Within r²SCAN, a Sc_Ba center in tetragonal barium titanate (P4mm) (remark: the perfect host is probably unstable at 0 K) is found to have a shortest Sc–O separation, defect charge +1 of 2.08 Å and a scandium displacement from the lattice site in the +1 charge state of 0.85 Å.